Within HISS, the neutral H_i defect in Mo1 Nb1 Te8 V2 [No. 25] (24-atom host supercell) is found to have a net spin moment of the cell of 3.368 μB and a largest spin moment on one atom of 2.063 μB.
Within SCAN+rVV10, Co1 Fe3 Mn1 [No. 44] is found to have a density of states within about 0.2 eV of the Fermi level of 1.019 states/eV per atom, a spin polarisation near the Fermi level of -26.96 % and a largest spin moment on one atom of 2.880 μB.
The Mg_V defect in ordered VCl1.5Br1.5 [No. 189] (1/6 substitution) was studied in DFT (LDA) (remark: doubtful: it includes the strain energy of another functional's geometry), where its substitution energy equals -1.1 eV.
Within hybrid DFT (HSE06), Ru substituting for Ta in Ta2O5 [Cmmm] (1 in 8) (remark: doubtful: differences from other cells or methods may come from unequal k-meshes, smearings or other settings) is found to have a largest spin moment on one atom of 1.704 μB.
Within SevenNet-0 (machine-learned potential), Al5 Co4 Fe1 [No. 123] is found to have a volume of 12 Å³/atom.
τ-manganese aluminum was studied in PBEsol+DMFT, where its largest lasting moment of a d shell in the paramagnet equals 2.502 μB and its largest instantaneous moment of a d shell equals 2.928 μB.
A sheet of Hf3PtSe8 [C2/m] (1 layer) was studied in HSE06+D3, where its mean distance to the nearest neighbour equals 2.604 Å, its height between the outermost atoms equals 3.260 Å, its lattice constant a equals 3.732 Å and its lattice constant b equals 12.57 Å.
Within hybrid DFT (HSE06), ordered Sr2PCl0.5Br0.5 [No. 10] is found to have a volume of 31 Å³/atom.
Within DFT (PBEsol), Co4 Ga3 Ta1(1 0 0) [No. 139] (10.2 Å slab) is found to have a surface energy of 1.9 J/m2.
Al1 O1 Ti3 [No. 63] was studied in DFT (r2SCAN), where its density of states within about 0.4 eV of the Fermi level equals 0.595 states/eV per atom.
ordered PtCoSi0.5Ge0.5 [No. 99] was studied in mBEEF, where its density of states within about 0.4 eV of the Fermi level equals 0.491 states/eV per atom, its spin polarisation near the Fermi level equals -63.71 % and its largest spin moment on one atom equals 1.024 μB.
Within DFT (PBEsol), Cs1 K1 Se5 [No. 8] is found to have a lattice constant a of 10.88 Å, a lattice constant b of 8.572 Å and a lattice constant c of 5.155 Å.